According to RPBE//rev-vdW-DF2, AlCl3 on hfac-precovered (2.2 nm⁻²) Al-terminated θ-CuAl2(001) (1.83 nm² cell, hfac: hexafluoroacetylacetonate) (remark: the same calculation in rev-vdW-DF2 missed its lab check on clean surfaces; the layer rearranges into a lower form than its reference; the search may have missed a lower arrangement of the layer) has an adsorption energy ΔE_ads (exothermic negative) of 0.36 eV.
At the r²SCAN level, the complex formed by a Mg substitutional on Ga and an Al substitutional on Ga in β-gallium sesquioxide in C2/m (most stable geometry for each charge state) (remark: not checked against measurements) shows a minimum eigenvalue of the elastic dipole tensor P(q = -1), electron chemical potential at the VBM (positive for a defect that expands the host) of -0.8 eV, a middle eigenvalue of the elastic dipole tensor, charge state -1, EF at the valence band maximum (positive for lattice expansion) of -0.3 eV and a largest eigenvalue of the defect force-dipole tensor at charge -1, with the Fermi level at the valence band edge (positive when the defect expands the lattice) of 0.1 eV.
According to PBEsol with a finer k-mesh on r²SCAN+rVV10 geometries, a zero-bias junction of w-Al0.86Sc0.14N(0001) with N-terminated NbN(111) on both sides (film thickness 8 cation layers, ordered zigzag chains of the minor cation, B1-NbN constrained to the film's in-plane lattice, one domain) (remark: the same calculation in HSE06 missed its lab check; an electrode reconstructed; an interface reacted) has an electron SBH at the interface on the tail side of the polarization vector of 2.71 eV, an EC − EF at the interface that the polarisation points towards of 2.16 eV, a hole SBH at the interface on the tail side of the polarization vector of 0.42 eV and a hole barrier Φh at the interface with positive bound polarization charge of 0.96 eV.
According to r²SCAN, an As vacancy near the interface of pseudomorphic Al0.25Ga0.75As on GaAs(001) (Al0.25Ga0.75As side of interface 1, d = 5.0 Å, NN = 1 Al + 3 Ga) (remark: one site in one model; includes a wider rearrangement of the stack; the same calculation in HSE06 missed its lab check) has an effective correlation energy U_eff at charge state +1 of 0.93 eV and an effective correlation energy U_eff at charge state 0 of -0.02 eV.
According to r²SCAN, C on O's site next to Ta on Hf's site in monoclinic HfO2 in P21/c (charge +3, on the O site with 3 Hf at 2.04 to 2.14 Å) (remark: such values missed their lab check) has an O 1s initial-state CLS (binding-energy scale, perfect-crystal reference) of one atom at a distance of 1.5 Å from the defect centre of 2.44 eV, an O 1s initial-state CLS (binding-energy scale, perfect-crystal reference) of one atom at a distance of 1.7 Å from the defect centre of 2.43 eV, an O 1s initial-state CLS (binding-energy scale, perfect-crystal reference) of one atom at a distance of 2.3 Å from the defect centre of 1.41 eV, an O 1s initial-state CLS (binding-energy scale, perfect-crystal reference) of one atom at a distance of 2.4 Å from the defect centre of 1.25 eV, an O 1s initial-state CLS (binding-energy scale, perfect-crystal reference) of one atom at a distance of 2.6 Å from the defect centre of 1.22 eV and an O 1s initial-state CLS (binding-energy scale, perfect-crystal reference) of one atom at a distance of 2.8 Å from the defect centre of 1.05 eV.
At the r²SCAN on HSE06 geometries level, Sc on Si's site next to Sc on Si's site in 4H-SiC in P63mc (4H polytype, charge -1, spin 1/2, on the quasi-cubic site of Si and the quasi-cubic site of Si, about C1 symmetry, nucleus: C with 4 Si at 1.89 to 1.92 Å, 3.04 Å from the atom with the most spin) shows a Voronoi spin population of the atom of 0.040 electrons.
At the r²SCAN on r²SCAN+rVV10 geometries level, one Kr atom in amorphous SiCN:H dielectric whose H atomic fraction is 21% (represented by Si46N32C26H28) (at one cell's bottleneck, in a ring of 10 Si, 7 C and 3 N atoms, centred 1.73 Å from the nearest atom of the undisturbed glass, closest contact Kr to H 2.34 Å) (remark: not checked against measurements; the glass is a bond-switching model) shows an energy barrier for permeation from the gas phase to the highest saddle point on the most favourable path through the glass of 1.44 eV.
According to one-shot HSE06 on r²SCAN+rVV10 orbitals and geometries, a free-standing (0001) film of 7 cation layers cut from wurtzite (P63mc) GaN (2×2 cell, with 3 × (OH⁻ added on the positive face and H⁺ added on the negative face) per 35 Å² cell) (remark: this method missed its lab check; sensitive to the arrangement of H; the k-mesh can miss a band edge) has an ionisation energy from the bulk band edge (polarisation's positive face) of 5.74 eV and an ionisation energy I from bulk Ev at the surface with negative bound charge of 4.78 eV.
According to r²SCAN, silicon(IV) oxide in P41212 (low-cristobalite structure, sheared along [010] on the (001) plane, other five stress components relaxed) has a shear-induced dilatation at 1.4% shear strain of 0.0 %, a shear-induced dilatation at 2.4% shear strain of -0.2 %, a shear-induced dilatation at 3% shear strain of -0.2 %, a shear-induced dilatation at 3.5% shear strain of -0.3 %, a shear-induced dilatation at 4.4% shear strain of -0.4 % and a shear-induced dilatation at 5.2% shear strain of -0.5 %.
According to HSE06 ΔSCF on r²SCAN+rVV10 geometries, a C atom (in C2H6AlO; bonded to 3 H and O) of the adsorbed product of the step O-AlMe2* + H2O2 → O-AlMe(OMe)* + H2O (earlier: AlMe3 monomer binds at O-H and loses Me as CH4) on hydroxyl-terminated α-Al2O3(0001) at a bridging OH coverage of 15.3 nm⁻² (areal coverage of 0.73 per square nanometer) (remark: not checked against measurements; the product may have lower forms) has a C 1s core-level shift with respect to C bound to 3 H and Al in gaseous TMA of 1.01 eV.
According to PBEsol (partly with r²SCAN force constants) + T-matrix and Boltzmann transport, a C substitutional on In in wurtzite indium mononitride (charge state +1, off-center C, free-carrier scattering neglected, defect concentration 1×10²⁰ cm⁻³) (remark: the same calculation in r2SCAN missed its lab check on dopants that give free carriers; the defect's scattering is probably a little low; from a small supercell, whose images affect the defect strongly; the host's gap nearly or wholly closes in this functional) has an average rate of phonon scattering by defects at 0.5 THz of 0.21 ns⁻¹, an average rate of phonon scattering by defects at 1 THz of 6.6 ns⁻¹, an average rate of phonon scattering by defects at 1.5 THz of 110 ns⁻¹, an average rate of phonon scattering by defects at 2 THz of 59 ns⁻¹, an average rate of phonon scattering by defects at 3 THz of 92 ns⁻¹ and an average rate of phonon scattering by defects at 4 THz of 100 ns⁻¹.
At the rev-vdW-DF2 level, the reaction CH3CH(CH3)OH* → CH3CH(CH3)O* + H* on Ru(0001) precovered with 1.3 PhEt per nm² (1.59 nm² cell, PhEt: ethylbenzene) shows a breaking O-H bond distance at the TS of 1.42 Å, a magnitude of the imaginary vibrational wavenumber at the saddle point, slab kept rigid of 1165 1/cm, a net QTAIM charge on the adsorbate in the transition state of -0.40 e and a zero-point energy correction to the forward activation energy of -0.24 eV.
According to rev-vdW-DF2, an ordered monolayer of the alcohol C10H5F17O (R-OH → RO* + H*, R = 1H,1H,2H,2H-perfluorodecyl, H* on a surface anion) on unpassivated (110) face of rutile-structured GeO2 (coverage 3.74 molecules nm⁻², 2 per surface cell) (remark: this kind of calculation missed its lab check; sensitive to the slab's thickness; protons moved, so the layer isn't quite the equation's product) has a d_SAM (top uncoated-surface atom to top adsorbate atom, excl. H) of 13.1 Å.
According to PBEsol on r²SCAN+rVV10 geometries, a polar tetragonal (P4mm) PbZr0.5Ti0.5O3(001) slab between the (001) faces of two short-circuited rhodium electrodes (16 cation planes thick, ending in (Zr,Ti)O2 below and PbO above, ordered alloy, fcc Rh strained to fit the film, single domain, at the bottom electrode) (remark: the same calculation in r2SCAN+rVV10 missed its lab check; the electrode is strained by up to 6.0%; an interface reacted; includes any change in the interface's bonding) has a change in the interfacial barrier EC − EF on ferroelectric switching (P away from minus toward the electrode) of 0.66 eV.
According to HSE, near-interface O interstitial in Si2N2O/Si(001) (0.6 Å deep on the Si side of interface 2, 2 Si bonds for q = 0, 2 Si bonds for q = -2, EF = E_VBM(Si), μ from O2 molecules) (remark: one site in one model; its rebonding leaves an atom further out short of a bond; the defect moves or rebonds away from this site; not checked against measurements) has a defect formation energy E_f for q = -2 of 0.26 eV.
According to DD-PBE0, substitutional F on the O site in amorphous Ga-Zn-O (Ga:Zn = 5:1) (in place of an O atom that was bonded to Ga at 1.84 and 1.86 Å and Zn at 2.03 Å, Fermi level at the bottom of the conduction band, with 1/2 F2 and 1/2 O2 as references) (remark: a learned potential made the glass; not checked against measurements; one site in one model; the ion has left its site, so it's more like an interstitial near a neutral vacancy) has an E^f (q = -1) of -0.55 eV.
At the r²SCAN+rVV10 level, a single Al adatom on Au(111) under 1.5% of biaxial tension shows a d_min(adatom–Au) at the saddle point of the lowest-energy hopping path of 2.39 Å, a saddle-point height over the outermost atom of the clean surface, lowest-energy hopping path of 1.54 Å, a net atomic charge from Bader analysis at the saddle of the easiest hop of 1.41 e and an absolute Hirshfeld spin moment of the adatom at the saddle point of the easiest hop of 0.00 μ_B.
At the harmonic transition-state theory on RPBE//rev-vdW-DF2 level, the reaction Mo((CH3)3CN)2(N(CH3)2)2* + H* → Mo((CH3)3CN)2(N(CH3)2)* + HN(CH3)2* on Si-terminated tetragonal MoSi2(112) precovered with 4.8 H per nm² (slab area 1.65 × 10⁻¹⁴ cm² per cell) (remark: the surface itself rearranges; may be too fast, as any rise to the separated fragments isn't counted) shows a log10(kf/s⁻¹) at 200 °C, per site at unit coverages of 4.8, a log10(kf/s⁻¹) at 300 °C, per site at unit coverages of 6.4 and a log10(kf/s⁻¹) at 400 °C, per site at unit coverages of 7.6.
At the r²SCAN level, interfacial Pb in the Cu(111)/Si3N4(0001) coincidence interface (beta polymorph of Si3N4) (substituting at the most open Cu lattice site, areal density one solute per 0.50 nm², 9:1 cell matching, rotation angle 0°, Si3N4 in-plane strains of -0.3% and -0.3%) (remark: not checked against measurements; an idealized interface, with no sites tried inside the Si3N4) shows a solute segregation energy, referenced to a substitutional site in bulk Cu (negative values favour segregation) of -0.82 eV.
According to transition-state theory on rev-vdW-DF2//r²SCAN+rVV10, the etch step CF3I(g) → CF3 (on 1 Ge) + I (on 1 Ge) (CF3I breaking its C-I bond) on bare Ge(111), with adatoms and rest atoms (2×2) (simulation box with 1.66 nm² in-plane area) (remark: not checked against measurements) has a log10 of the reaction rate per free site in s⁻¹ from the gas phase at 1 Torr and 25 °C of -0.4, a log10 of the reaction rate per free site in s⁻¹ from the gas phase at 1 Torr and 250 °C of 0.4, a log10 of the reaction rate per free site in s⁻¹ from the gas phase at 1 Torr and 600 °C of 1.0, a log10(k/s⁻¹) for barrier crossing from the adsorbed state at 25 °C of 4.2, a log10(k/s⁻¹) for barrier crossing from the adsorbed state at 250 °C of 7.7 and a log10(k/s⁻¹) for barrier crossing from the adsorbed state at 600 °C of 9.7.
At the rev-vdW-DF2 level, SiH3SiH2SiH2 on the Si-terminated (10-12) surface of TaSi2 precovered with 17.7 Ta/nm² (slab area 1.53 × 10⁻¹⁴ cm² per cell) (remark: a bond is so stretched that an adsorbate may be little more than its pieces; an adsorbed state may be short-lived; the layer has a lower arrangement that the search missed) shows a d(Si_ads–Ta_surf), shortest of 2.59 Å, a d(H_ads–Ta_surf), shortest of 1.95 Å, a longest Si-H bond length in the adsorbate of 1.80 Å and a length of the longest Si-Si bond within the adsorbed species of 2.38 Å.
According to r²SCAN on HSE06 geometries, the complex formed by Cr at an interstitial site and substitutional Au in c-elemental silicon (charge 0, spin 3/2, about C3v symmetry, nucleus: Si with 4 Si at 2.36 Å, 6.07 Å from the atom with the most spin, mean of 6 alike) (remark: may be spin-contaminated; sensitive to the k-mesh; the isotropic part lacks core polarization) has a Fermi-contact hyperfine coupling a for silicon-29 of 6.34 MHz and a ²⁹Si anisotropic hyperfine parameter b (with A∥ = a + 2b) of 0.97 MHz.
At the r²SCAN level, a Ga atom (bonded to 5 O; 3.53 Å from the defect) at an O vacancy holding one H (charge -1; as H on metal; the missing O was bonded to 1 In, 1 Ga and 2 Zn; nearest metals Zn at 1.5 Å, Ga at 1.7 Å, Zn at 2.0 Å, In at 2.6 Å and Ga at 3.5 Å) in non-crystalline In–Ga–Zn oxide with [In]:[Ga]:[Zn] = 1:3:6 (remark: not checked against measurements; a learned potential made the glass; metals trap two of the electrons, and in HSE06 such forms are almost never as stable as charge +1; without the cell's charged background, about 0.2 eV higher per unit of positive charge; with the core hole its sign may differ) shows a Ga 1s binding energy shift in the initial-state approximation, relative to the Ga mean in the pristine film of 0.20 eV and an initial-state Ga 1s core-level binding energy shift relative to the same atom in the defect-free structure of -0.31 eV.
According to GGA-PBEsol, Ir self-diffusion along the coincidence interface of Ir(111) with β-Si3N4(0001) (commensurate 25:3 interface supercell, rotated 30°, Si3N4 strained 3.2%/3.2%) (remark: the same calculation in r2SCAN missed its lab check; an idealized interface) has a [-101] diffusion activation energy, migration plus any defect formation of 3.00 eV, a [1-21] diffusion activation energy, migration plus any defect formation of 3.00 eV and an activation energy in the easiest direction minus the bulk value of -1.71 eV.
At the r²SCAN level, a near-interface In vacancy at HfO2 on In-terminated InAs(001) (6.7 Å into the InAs from interface 2, the lower cation-terminated (001) face of InAs against HfO2, at a site bonded to 4 As) (remark: one site in one model; one charge is only metastable; the defect moves or rebonds away from this site; the same calculation in HSE06 missed its lab check) shows a trap energy ET − EV for the +3/+2 transition, with respect to the InAs valence band of 0.29 eV, a trap energy ET − EV for the +3/+1 transition, with respect to the InAs valence band of -0.13 eV, a trap energy ET − EV for the +2/+1 transition, with respect to the InAs valence band of -0.54 eV, a trap energy ET − EV for the +1/0 transition, with respect to the InAs valence band of 0.55 eV and a trap energy ET − EV for the +1/-3 transition, with respect to the InAs valence band of 0.36 eV.
According to r²SCAN+rVV10//rev-vdW-DF2, the reaction Al(N(CH3)2)3* + ZrCp2Cl2* → Al(N(CH3)2)3Cl* + ZrCp2Cl* on Al-terminated D023-ZrAl3(110) (remark: this method puts whole depositions too far uphill) has a reaction energy with each species adsorbed separately of -0.09 eV.
At the LDA level, wurtzite-structure AlN containing 8.33 at.% magnesium and 8.33 at.% titanium relative to total cations ((0001) film under -2% biaxial strain, one quasirandom Al40Mg4Ti4N48 supercell, lowest of the unconstrained polarization-reversal paths found, 48 f.u. reversed) (remark: not checked against measurements) shows a ferroelectric switching barrier of 90.1 meV per formula unit.
At the rev-vdW-DF2 level, SiH4* → SiH3* + H* on acac-precovered Mo(321) (1.8 acac/nm²) (1.67 nm² cell, acac: acetylacetonate) (remark: this method missed its lab check on clean surfaces' barriers; the layer has a lower arrangement that the search missed) shows a transition-state energy relative to the separately adsorbed products of 1.89 eV and an apparent activation energy relative to the gas-phase reactant of -1.64 eV.
At the r²SCAN level, N on O's site near the interface of amorphous SiO2 on amorphous InGaZnO4 (6.5 Å into the amorphous InGaZnO4 from interface 1, at a site bonded to 1 Ga + 1 In + 1 Zn) (remark: one site in one model; one charge is only metastable; the glass itself may hold the carrier; includes a wider rearrangement of the stack; not converged with the cell's size; an unsure charge correction; the same calculation in HSE06 missed its lab check) shows a (+4/+3) charge transition level above the a-InGaZnO4 VBM of 1.67 eV.
At the PBEsol on HSE06 geometries level, the complex formed by a Ta substitutional on Hf and a Mg substitutional on Hf in ordered Hf0.5Zr0.5O2 in Pc (polar orthorhombic phase, Hf and Zr in alternate (001) planes, charge -2, spin 1/2, about C1 symmetry, nucleus: Hf with 7 O at 2.04 to 2.27 Å, 3.8 Å from the atom with the most spin) shows a Voronoi spin population of the atom of 0.007 electrons.
According to r²SCAN, an In atom (bonded to 5 O and 1 H; to 5 O without the defect; 1.93 Å from the defect) at interstitial H (charge -1; as H on metal; nearest metals Ga at 1.6 Å, In at 1.9 Å, Zn at 2.7 Å, Zn at 3.0 Å and Ga at 3.2 Å) in non-crystalline In–Ga–Zn oxide with [In]:[Ga]:[Zn] = 2:1:3 (remark: not checked against measurements; a learned potential made the glass; usually not the lowest form at this charge; without the cell's charged background, about 0.2 eV higher per unit of positive charge; with the core hole its sign may differ) has an In 1s binding energy shift in the initial-state approximation, relative to the In mean in the pristine film of -0.47 eV and an initial-state In 1s core-level binding energy shift relative to the same atom in the defect-free structure of -0.24 eV.
According to HISS, the nitrogen-vacancy–fluorine complex near the interface of SiO2-capped polar GaN (5.9 Å into the GaN from its (000-1) nitrogen-face interface with SiO2 (interface 2)) (remark: one site in one model; not checked against measurements) has an E_pass (vs. F2 molecules, EF at GaN midgap, exothermic if negative) of -4.58 eV and a defect passivation reaction energy from HF evolving 1/2 H2, exothermic negative, EF at midgap of GaN of -1.54 eV.